DFT results

Q: What does r2SCAN give for MnFe [#8]?
A: The volume per atom is 12.7 Å³ per atom.

Q: What does r2SCAN give for La6Co3In [#11]?
A: The volume per atom is 28.6 Å³ per atom.

Q: What does r2SCAN+rVV10 give for TlCaTmBr6 [#163]?
A: The volume per atom is 35.2 Å³ per atom.

Task: estimate the r2SCAN result for V2Cr4Ge3C3 [#15].
Answer: volume per atom 11.5 Å³ per atom